DFT results

HISS gives a substitutional fluorine impurity (F_O) in amorphous In-Ga-Zn-O of composition In:Ga:Zn = 2:1:1 (O site originally coordinated by two Ga at 1.86 and 1.90 Å and one In at 2.05 Å) (remark: a learned potential made the glass; not checked against measurements; one site in one model; includes a lasting rearrangement of the glass) a (+/−) CTL below the CBM of 0.14 eV.

LDA predicts that wurtzite AlN with Zn on 16.7% of the cation sites and Hf on 16.7% of the cation sites ((0001) film at -3% biaxial strain, one quasi-random Al32Zn8Hf8N48 cell) (remark: not checked against measurements) has a longitudinal sound velocity v33^D of 7.90 km/s.

r²SCAN+rVV10 predicts that one triplet O2 molecule in amorphous SiO2 with one OH group per six Si atoms (Si36O75H6 model) (at the limiting constriction of one model cell, a ring with 11 Si and 11 O, centered 1.69 Å from the closest atom of the gas-free glass, tightest contact O–O at 2.45 Å) (remark: the glass is a bond-switching model; the search can miss sites where the gas takes an electron or reacts) has a hop length d over the migration barrier of 2.9 angstrom, a maximum displacement of any glass atom between the initial and final states of the hop of 0.6 angstrom, a barrier height of that single hop above the higher of its two minima, at coarser numerical settings of 0.16 eV and a migration energy Em for that individual jump from its deeper side, computed with coarser settings of 0.67 eV.

a mean-field microkinetic model on RPBE//rev-vdW-DF2 (worse than guessing on published processes) predicts that rhodium deposition on a Rh(111) substrate by thermal ALD with sequential Rh(CpEt)(CO)2 and O2 exposures (doses: 10 Pa for 2 s then 100 Pa for 10 s, with 5 s purges) (remark: this model missed its lab check; the model has no sink for the precursor's carbon, so any that stays limits growth; unlimited, CVD-like growth from an endless supply of gas, with solid C favoured; may be a numerical spike) has a net Rh growth per cycle at 100 °C of 5.3 atoms/nm².

r2SCAN gives the Si adatom on Mo/Si-terminated A15 Mo3Si(211) (ideal surface with the energetically preferred termination) (remark: not checked against measurements; a lower path may exist; this ideal face wouldn't be stable in equilibrium) a ν0 along [01-1] from the Vineyard formula of 12 THz and an imaginary frequency at the top of the migration barrier along [01-1], given as a positive number of 3.9 THz.

HSE06 on r²SCAN geometries gives an O atom (bonded to 2 In, 1 Ga and 1 Zn; 3.39 Å from the defect) at interstitial H (charge -1; as H on metal; nearest metals Zn at 1.6 Å, In at 2.1 Å, Ga at 2.7 Å, In at 2.8 Å and In at 3.3 Å) in non-crystalline In–Ga–Zn oxide with [In]:[Ga]:[Zn] = 2:2:1 (remark: such values missed their lab check; a learned potential made the glass; usually not the lowest form at this charge; includes a lasting rearrangement of the glass) a ¹⁷O quadrupole coupling C_Q (eQV_zz/h) of 2.27 MHz.

r²SCAN-D4//ωB97X-D3(BJ) predicts that the gas-phase dissociative electron attachment e⁻ + Co(NH2)(chd) → Co(chd)⁻ + NH2 (chd: 1,3-cyclohexadiene) (remark: not checked against measurements; a ground state's spin is unsure) has a reaction threshold energy from thermochemistry at 0 K of 2.97 eV.

RPBE on r²SCAN geometries gives one impact of a neutral 25 eV Ar atom on Mo(110), with half a layer of O in threefold hollows (2×1) (incident along the normal, aimed at a point 0.1 Å from the highest Mo atom, on a line that passes 1.77 Å from O 1.1 Å above the top and 1.78 Å from O 1.1 Å above the top, slab at 0 K, at the moment of the greatest force on the projectile) (remark: not checked against measurements; one trajectory, not a mean) an E_pot − E_pot(slab at rest, projectile at ∞) of 18.05 eV.

ωB97M-V/SMD//B3LYP-D4 gives the first transition state in the aqueous cleavage of the Si-N bond of SiF2-NH in the ring SiF2NH(SiH2NH)2 (a cluster model of silicon nitride) by acid hydrolysis with H3O⁺ (3 further explicit waters, etchant at 1 mol/L, associative path; at this point: Si-O forms) a WBI of the Si–N bond to the leaving group of 0.74, a partial charge on the central Si from IAO population analysis of 1.94 e, a leaving N atom charge (IAO) of -1.20 e and a Wiberg bond index of the forming Si–O bond of 0.18.

r2SCAN predicts that vacancy-mediated migration of zinc in intermetallic NiAl (space group Pm-3m, No. 221) (occupying the Al lattice site, associated with a missing Al atom) (remark: this method missed its lab check; an upper bound) has an activation energy of diffusion at a fixed vacancy concentration of 2.07 eV.

r²SCAN+rVV10 predicts that the reaction MoO2Cl2 → MoO2Cl* + Cl* at a full inhibitor layer of pyridine (bound by pyridine → C5H4N* + H*; 3.8 per nm²), less one molecule per cell, on bare (001) face of TiSi2 in the C54 structure (Strukturbericht notation) (slab cell with a surface area of 1.57 nm²) (remark: not checked against measurements; from a constrained structure, not a true saddle; the slab has a lower form) has an ETS relative to the separated reactants of -4.78 eV.

r²SCAN+rVV10 predicts that HfCl4 on a Si(100)-(2×1) slab whose dimers each hold one NH2 and one H, with all NH2 on the same side of the row (coverage 0.85 × 10¹⁴ cm⁻², molecular state) has a surface deformation energy of 0.45 eV, a deformation energy of the adsorbate of 0.79 eV, an interaction energy of the deformed adsorbate and surface of -3.07 eV, a non-local dispersion part of the adsorption energy of -0.44 eV, a ΔZPE_ads of 0.02 eV and a maximum harmonic frequency of the adsorbate of 349 cm-1.